r2SCAN gives Cu3Al (space group P4/mmm, #123) a resistivity–mean free path product in the basal plane of 7.054 10⁻¹⁶ Ω m² and a ρ0 × λ (∥ c) of 7.364 10⁻¹⁶ Ω m².
PBEsol predicts that GaAgY4 (space group P4/mmm, #123) has a resistivity–mean free path product in the basal plane of 11.72 10⁻¹⁶ Ω m², a ρ0 × λ (∥ c) of 37.04 10⁻¹⁶ Ω m², a VRH Poisson's ratio of 0.284, a polycrystalline longitudinal sound velocity of 4.033 km/s, a transverse sound velocity vt of the polycrystalline aggregate of 2.216 km/s and a θD^el of 249.4 K.
PBEsol gives TiTaCN (space group R3m, #160) a resistivity–mean free path product in the basal plane of 7.006 10⁻¹⁶ Ω m² and a ρ0 × λ (∥ c) of 12.49 10⁻¹⁶ Ω m².
PBEsol gives Lu2NS (space group R3m) (on the lattice of Sc2NS) a resistivity–mean free path product in the basal plane of 11.99 10⁻¹⁶ Ω m² and a ρ0 × λ (∥ c) of 46.23 10⁻¹⁶ Ω m².
PBEsol predicts that TaRuAl (space group I4mm) (on the lattice of MoRuAl) has a resistivity–mean free path product in the basal plane of 11.12 10⁻¹⁶ Ω m² and a ρ0 × λ (∥ c) of 13.86 10⁻¹⁶ Ω m².
PBEsol gives InV2 (space group I4/mmm, #139) a resistivity–mean free path product in the basal plane of 8.823 10⁻¹⁶ Ω m², a VRH Poisson's ratio of 0.243, a polycrystalline longitudinal sound velocity of 5.895 km/s, a transverse sound velocity vt of the polycrystalline aggregate of 3.436 km/s and a θD^el of 454.7 K.
GAM predicts that CaN2 (space group I4/mmm, #139) has a resistivity–mean free path product in the basal plane of 14.52 10⁻¹⁶ Ω m² and a ρ0 × λ (∥ c) of 6.875 10⁻¹⁶ Ω m².
PBEsol gives Hf2Sb (space group I4/mmm, #139) a resistivity–mean free path product in the basal plane of 17.19 10⁻¹⁶ Ω m² and a ρ0 × λ (∥ c) of 9.235 10⁻¹⁶ Ω m².
r2SCAN predicts that CuScY (space group I4mm, #107) has a resistivity–mean free path product in the basal plane of 16.56 10⁻¹⁶ Ω m² and a ρ0 × λ (∥ c) of 21.32 10⁻¹⁶ Ω m².
PBEsol gives ScCd2Ge (space group P4/mmm, #123) a resistivity–mean free path product in the basal plane of 12.07 10⁻¹⁶ Ω m², a ρ0 × λ (∥ c) of 14.87 10⁻¹⁶ Ω m², a VRH Poisson's ratio of 0.291, a polycrystalline longitudinal sound velocity of 4.221 km/s, a transverse sound velocity vt of the polycrystalline aggregate of 2.291 km/s and a θD^el of 283.6 K.
r2SCAN gives CuPt2Hf (space group I4/mmm, #139) a resistivity–mean free path product in the basal plane of 19.60 10⁻¹⁶ Ω m² and a ρ0 × λ (∥ c) of 8.314 10⁻¹⁶ Ω m².
PBEsol gives ZnBa2 (space group I4/mcm, #140) a resistivity–mean free path product in the basal plane of 21.35 10⁻¹⁶ Ω m², a ρ0 × λ (∥ c) of 17.81 10⁻¹⁶ Ω m², a VRH Poisson's ratio of 0.306, a polycrystalline longitudinal sound velocity of 2.352 km/s, a transverse sound velocity vt of the polycrystalline aggregate of 1.244 km/s and a θD^el of 120.9 K.